Calculations on Mo3Si (space group Pm-3n) with PBEsol + non-self-consistent spin-orbit coupling on rescaled r²SCAN geometries (remark: not checked against measurements) yield an area-normalized bulk ballistic conductance G_bal/A along [010] at 300 K of 0.805 ×10¹⁵ S/m².

Calculations on ruthenium monosilicide (space group No. 221) with PBEsol + non-self-consistent spin-orbit coupling on rescaled r²SCAN geometries (remark: not checked against measurements) yield an area-normalized bulk ballistic conductance G_bal/A along [10-1] at 300 K of 0.431 ×10¹⁵ S/m².

With PBEsol + non-self-consistent spin-orbit coupling on rescaled r²SCAN geometries, we obtain for rhodium monosilicide (space group No. 198) (remark: not checked against measurements) an area-normalized bulk ballistic conductance G_bal/A along [110] at 300 K of 0.0990 ×10¹⁵ S/m².

With PBEsol on rescaled r²SCAN geometries, we obtain for tungsten silicide (space group No. 139) (remark: not checked against measurements) an area-normalized bulk ballistic conductance G_bal/A along [100] at 300 K of 0.136 ×10¹⁵ S/m².

Calculations on Mo2N (space group I41/amd) with r2SCAN (remark: not checked against measurements) yield an area-normalized bulk ballistic conductance G_bal/A along [010] at 300 K of 0.922 ×10¹⁵ S/m².

With r2SCAN, we obtain for Ru2Si (space group No. 62) (remark: not checked against measurements) an area-normalized bulk ballistic conductance G_bal/A along [001] at 300 K of 0.542 ×10¹⁵ S/m².

Calculations on zirconium(III) nitride (space group No. 225) with RPBE on rescaled r²SCAN geometries (remark: not checked against measurements) yield an area-normalized bulk ballistic conductance G_bal/A along [011] at 300 K of 1.11 ×10¹⁵ S/m².

With RPBE on rescaled r²SCAN geometries, we obtain for titanium(III) nitride (space group No. 225) (remark: not checked against measurements) an area-normalized bulk ballistic conductance G_bal/A along [1-10] at 300 K of 1.23 ×10¹⁵ S/m².